Calculated properties

InAlAsSb (Pmmn) by r2SCAN-L (remark: doubtful: it includes the strain energy of another functional's geometry) -> E_form 0.03 eV/atom
Sc₂O₂Te (P-3m1) by r2SCAN -> E_form -2.96 eV/atom
Mg₂Si₂PAs₃ (C2) by AM05 (remark: doubtful: it includes the strain energy of another functional's geometry) -> E_form -0.31 eV/atom
zirconium titanium vanadium nitride Zr₂TiVN₄ (I4/mmm) by PBEsol (remark: not the ground state) -> E_form -1.62 eV/atom
SrVP₂O₈ (C2/m) by PBEsol -> E_form -2.58 eV/atom
lanthanum ruthenium iridium boride LaRuIrB₂ (I-4m2) by HSE06 -> E_form -0.75 eV/atom
CaMg2Cu2 (I4/mmm) by MS2 (remark: doubtful: it includes the strain energy of another functional's geometry) -> E_form -0.03 eV/atom
strontium calcium silver arsenide SrCaAgAs (F-43m) by AM05 -> E_form -0.66 eV/atom
mercury tin bismuth arsenide HgSnBiAs (I2₁2₁2₁) by PBEsol -> E_form 0.09 eV/atom
Mg₂Zn₃S₄Se (Imm2) by PBEsol -> E_form -1.01 eV/atom
LaHTeS (Pm) by r2SCAN -> E_form -1.30 eV/atom
francium yttrium selenide FrYSe₂ (R-3m) by PET-MAD-S 1.6+D3(BJ) (machine-learned potential) -> E_form -1.96 eV/atom